Simulation summary

r2SCAN+rVV10 predicts that NbOF3 (space group I4) has a binding energy of chains of 320 meV/Å and a binding energy of chains without the dispersion term of 120 meV/Å.